Computed values

lead hafnium zirconium oxide Pb2HfZrO6 [P1], pressure: 3 GPa by HSE06 hybrid DFT -> computed bandgap energy 3.66 eV
Ta2BeCo3 intermetallic [R-3m], lattice parameters set to Ta2BeNb3 values by HSE06 hybrid DFT -> near-Fermi-level density of states (DOS, window half-width ≈ 0.2 eV) 0.434 states/eV per atom, spin polarization P close to the Fermi level -32.91 %, maximum site-projected spin moment 2.270 Bohr magnetons
La2InCuSi2 [P-6m2] by vdW-DF3-opt2 -> cell volume per atom 23.2 Å³ per atom
CdHg5S2Se4 [P1], (001) plane strained biaxially by -1% by PET-MAD-S 1.6 (machine-learned potential) -> E(ε) − E(0) 1.099 meV atom⁻¹, direction-averaged in-plane stress σip (positive for tension) -0.660 GPa
Mn2STe [Pmn2_1], pressure: 1.5 GPa by PBEsol+SOC -> magnetic moment 2.45 μ_B/atom
TaGa2 [P4/mmm] by r2SCAN meta-GGA -> near-Fermi-level density of states (DOS, window half-width ≈ 0.4 eV) 0.445 states/eV per atom, free-carrier plasma energy averaged over all directions 4.769 eV, intraband plasma frequency ωp (E ∥ ab) 3.584 eV, intraband plasma energy for polarisation parallel to the c axis 6.523 eV, (ρλ)_avg over directions 14.54 10⁻¹⁶ Ω m², basal-plane ρλ 22.67 10⁻¹⁶ Ω m²
AgCuAl4 intermetallic [R-3m], lattice parameters set to RuCuAl4 values by DFT (PBEsol) -> electrical resistivity at 300 K 5.3 micro-ohm cm
BeZnSi2Sb4 [I-4] by optB88-vdW -> computed bandgap energy 0.53 eV
Cu3O [P-31m] by HSEsol -> cell volume per atom 10.6 Å³ per atom
scandium indium aluminum nitride Sc2InAlN4 [P2/m] by PET-OMAD-S (machine-learned potential) -> VRH shear modulus G 120.6 GPa, Young's modulus (Voigt–Reuss–Hill average) 302.9 GPa, ν (Hill average) 0.256, polycrystalline longitudinal sound velocity 8.168 km/s, shear sound speed (polycrystalline) 4.679 km/s, Debye temperature from elastic constants 699.2 K
Ti3Ir2NiAl3 [P-62m] by HSE06 hybrid DFT -> cell volume per atom 14.6 Å³ per atom
AlBN2 [P-4m2] by DFT (PBEsol) -> cell volume per atom 8.1 Å³ per atom
YBiO2S [P3m1] by DFT (PBEsol) (remark: without LO-TO splitting) -> maximum zone-center phonon frequency (no LO-TO splitting) 439 cm⁻¹
lithium silver aluminum sulfide LiAgAl2S4 [I-42m] by DFT (PBEsol) (remark: doubtful) -> directional harmonic mean hole mass ⟨1/mh*⟩⁻¹ 1.141 mₑ
hexagonal GeSb4Te7 [P-3m1] by B1WC (remark: doubtful) -> computed lowest direct band-gap energy E_dir 0.790 eV
Ti4Al intermetallic [I4/m], lattice parameters set to Zr4Al values by DFT (PBEsol) -> near-Fermi-level density of states (DOS, window half-width ≈ 0.2 eV) 1.491 states/eV per atom, spin polarization P close to the Fermi level 8.02 %, maximum site-projected spin moment 0.147 Bohr magnetons, free-carrier plasma energy averaged over all directions 2.160 eV, intraband plasma frequency ωp (E ∥ ab) 2.224 eV, intraband plasma energy for polarisation parallel to the c axis 2.025 eV